DFT results

excess Mo atom in non-crystalline SrTiO3, charge +5, mean over cells' lowest sites; r2SCAN (remark: a learned potential made the glass); Bader charge of Mo: 2.56 e; net spin moment: 1 μB